Computed values

| Compound | Symmetry | Case | Functional | Remark | εs | measured |
|---|---|---|---|---|---|---|
| half-Heusler SnPtTi | - | - | r2SCAN meta-GGA | - | 24.0 | - |
| potassium sodium lithium selenide (KNaLi2Se2) | P4mm, No. 99 | - | PBE+D3(BJ) | - | 9.8 | - |
| dolomite-type CdMgC2O6 | R-3 | - | DFT (PBEsol) | - | 8.0 | - |
| tetragonal YOCl | P4/nmm, No. 129 | +2.25% shear, axes [001] and [100] | DFT-LDA | - | 15.0 | - |
| alpha-CsCl | - | biaxially strained by -0.75% in the (111) plane | DFT (PBEsol) | - | 8.1 | unstrained CsCl (Pm-3m): static permittivity 7.2 (infrared reflectivity oscillator fit) |
| beta-Si3N4 | - | uniaxial ε_[0001] = +1%, ε⊥ = 0 | DFT (PBE) | - | 8.2 | unstrained Si3N4 (P63/m): static permittivity 7.9 (ceramic, hot-pressed, at 10 GHz) |
| CaCdBr4 | P2/m | -3% uniaxial strain along [001] | PBE+D3(BJ) | - | 7.0 | - |
| BaSrZrTiO6 | F-43m | at 5 GPa | DFT (PBEsol) | - | 102.5 | - |
| GaAl3N4 | P-43m | at 16 GPa | DFT-LDA | - | 8.0 | - |
| magnesium zinc telluride (MgZnTe2) | P3m1, No. 156 | biaxially strained by +1.6% in the (0001) plane | DFT (PBEsol) | doubtful | 10.1 | - |
| α-BiB3O6 | C2 | -2.4% uniaxial strain along [001], other dimensions held | DFT (PBEsol) | - | 8.2 | unstrained BiB3O6 (α, C2): static permittivity 12 (single crystal, 298 K, eps11 component, constant stress, impedance method) |
| Na3LiS4 | P-6m2 | -1% uniaxial strain along [0001] | DFT (PBEsol) | doubtful | 8.9 | - |